According to r2SCAN meta-GGA, Fe₂Al [I4₁/amd] (remark: elastically unstable) has a density of 6.16 g cm⁻³.

According to r2SCAN meta-GGA, CsPO₃ [Pnma] has a density of 3.55 g cm⁻³.

At the r2SCAN meta-GGA level, Sr₂AuGaN [P2₁/m] shows a density of 6.42 g cm⁻³.

At the r2SCAN meta-GGA level, In₇Ga₂Bi₂ [C2/m] (remark: elastically unstable) shows a density of 7.78 g cm⁻³.